DFT results

HfVSi(1 0 0) slab [P4/nmm, no. 129], 9.1 Å thick film
functional: r2SCAN+rVV10
remark: doubtful: it includes the strain energy of another functional's geometry
specific surface energy: 3.0 J m⁻²

HfZrAs3Se [Cmm2, no. 35], Si_As (5-fold site), ε_biaxial = +3%, strain plane (110) in the ordered-cell basis, doping level 1/12
functional: r2SCAN meta-GGA
near-Fermi-level density of states (DOS, window half-width ≈ 0.4 eV): 0.217 states/eV per atom

ZrNb2 [Fmmm], (010) surface, 4.9 Å film
functional: DFT (PBE)
average nearest-neighbor distance: 2.802 Å
slab thickness between the outermost nuclei: 2.470 Å
shortest interatomic contact: 2.719 Å

Zr4CN3 [R-3m, no. 166]
functional: DFT (PBE)
cell parameter a: 3.275 Å
c-axis lattice parameter: 32.08 Å

CdSnF6 [R-3], Ga substituting for Sn, under +3% of biaxial strain in the (0001) plane, 1 in 4
functional: PBE+D3(BJ)
computed largest energy gap near the Fermi level: 3.748 eV
computed energy gap between occupied and unoccupied states: 0.000 eV

Ge(0001) slab [P6_3/mmc, no. 194], 7.4 Å thick film
functional: revPBE
remark: doubtful: it includes the strain energy of another functional's geometry
specific surface energy: 0.3 J m⁻²
experiment: Ge (Fd-3m): surface energy = 1.06 J/m² ({111} implied)

PtCuAl3 [P3m1, no. 156], Ag_Pt, (0001)-oriented, in-plane biaxial strain of +2%, 1 of 9 sites doped
functional: r2SCAN meta-GGA
remark: doubtful
near-Fermi-level density of states (DOS, window half-width ≈ 0.4 eV): 0.226 states/eV per atom

B8As4BiSb3 [I-4m2, no. 119]
functional: DFT (PBE)
hole effective mass (harmonic mean over directions): 0.212 m₀
ΔH_mix relative to B2AsSb (P-4m2) and B2AsBi (P-4m2): 3.081 meV atom⁻¹

PdNb2S3Se3 [Cm, no. 8]
functional: rev-vdW-DF2
average volume per atom: 20 Å³ per atom

corundum-type In2O3 [R-3c], (0001) surface, 4.8 Å film
functional: HSE06 hybrid DFT
electron affinity: 3.9 eV
experiment: In2O3 (Ia-3): electron affinity = 4.45 eV

α-Zr(10-10) slab, 13.8 Å thick film
functional: DFT (PBEsol)
specific surface energy: 1.8 J m⁻²
experiment: Zr (α (hcp), P63/mmc): mean surface energy = 1.9 J/m²

BiSb(11-20) slab [R3m, no. 160], 8.9 Å thick film
functional: LAK
E_vac − E_VBM: 4.3 eV

K2PtCl4 [P4/mmm, no. 123], neutral Va_Cl, 28-atom supercell
functional: DFT (PBEsol)
net spin magnetisation per cell: 1 μ_B
maximum local spin moment: 0.419 μ_B

ordered Ge0.25Si0.75O2 [Cmmm, no. 65], neutral Va_Si (site 1 of 2), 24-site supercell, all Δμ = 0 relative to the elemental phases
functional: DFT (PBE)
E_form: 13.4 eV

TiTaSi2 [Immm, no. 71], biaxially strained by +1% in the ordered crystal's own (010) plane
functional: DFT (PBE)
cell parameter a: 3.607 Å
length of lattice vector b: 4.514 Å
c-axis lattice parameter: 7.595 Å

Cu2AsBr(11-20) slab [P3m1, no. 156], 8.9 Å thick film
functional: DFT (PBEsol)
average nearest-neighbor distance: 2.317 Å
slab thickness between the outermost nuclei: 7.960 Å
shortest interatomic contact: 2.253 Å

rock-salt MgS [Fm-3m], (001) surface, 12.9 Å film
functional: r2SCAN meta-GGA
E_vac − E_VBM: 5.7 eV

InP, (110)-oriented slab, thickness ~8 Å, As replacing the outermost P atoms
functional: r2SCAN meta-GGA
computed bandgap energy: 1.5 eV

kesterite Cu2ZnSnS4, neutral Va_Sn, 32-atom supercell
functional: DFT (PBEsol)
computed energy gap between occupied and unoccupied states: 0.000 eV

AgO4I(1 1 0) slab [I-42m, no. 121], 3.7 Å thick film
functional: PET-OMat-S+D3(BJ) (machine-learned potential)
specific surface energy: 0.3 J m⁻²

wurtzite GaSb [P63mc], (10-10) surface, 14.9 Å film
functional: r2SCAN meta-GGA
electron affinity: 4.0 eV
experiment: GaSb (F-43m): electron affinity = 4.06 eV (approximate value)

BiSbSe2Te [R3m, no. 160], atomically thin sheet, 3L
functional: DFT (PBE)
electron affinity: 4.7 eV

PtCu2(1 1 0) slab [Immm, no. 71], 10.9 Å thick film
functional: DFT (PBE)
near-Fermi-level density of states (DOS, window half-width ≈ 0.2 eV): 0.417 states/eV per atom

WTiN2 [P-3m1, no. 164], neutral Va_N, 36-atom supercell
functional: DFT (PBEsol)
near-Fermi-level density of states (DOS, window half-width ≈ 0.4 eV): 0.357 states/eV per atom

SnPb2SiCGe3 [Amm2], (010) surface, 20.7 Å film
functional: DFT (PBEsol)
near-Fermi-level density of states (DOS, window half-width ≈ 0.2 eV): 0.299 states/eV per atom

Rb2S3 [Cmc21], (100) surface, 14.7 Å film
functional: PBE+D3(BJ)
electron affinity: 3.1 eV

bct Si [I4/mmm]
functional: DFT (PBE)
remark: doubtful: the gap is so narrow that the bands may be inverted
CBM effective mass: 0.38 m₀
experiment: Si (phase not stated): electron mass = 0.19 m_e (light electrons (smaller of two masses))

ordered AlP0.6Sb0.4 [I-4m2, no. 119], neutral Va_Sb, 30-atom supercell
functional: DFT (PBEsol)
average outward breathing displacement of the defect's nearest neighbours: -0.381 Å
maximum host-atom displacement Δr_max: 0.466 Å

ordered NaCl0.6I0.4(1 0 0) slab [C2/m, no. 12], 12.3 Å thick film
functional: HSE06@PBE
computed bandgap energy: 4.6 eV

ordered Hf0.8Zr0.2N [I4/mmm, no. 139], O_N (next to 2 Hf and 4 Zr), O doping level: 20%
functional: r2SCAN meta-GGA
cell parameter a: 3.197 Å
c-axis lattice parameter: 22.64 Å
avg. dopant–NN distance (6 neighbors): 2.275 Å
atomic volume change ΔΩ/Ω0: -0.206 %

TiPdSi2(0 1 0) slab [P2_1/m, no. 11], 5.3 Å thick film
functional: DFT (PBEsol)
WF: 4.4 eV

ZrGe [P63/mmc], (10-10) surface, 13.2 Å film
functional: DFT (PBE)
average nearest-neighbor distance: 2.744 Å
slab thickness between the outermost nuclei: 11.78 Å
shortest interatomic contact: 2.719 Å